Simulation summary

Formula; Symmetry; Method; Remark; Result
CsAgTeS3; No. 14; DFT-r2SCAN; -; enthalpy of formation -0.55 eV atom⁻¹
RbAu2PSe4; No. 23; DFT-PBEsol; without LO-TO splitting; highest phonon wavenumber at q = 0 (without LO–TO splitting) 409 cm⁻¹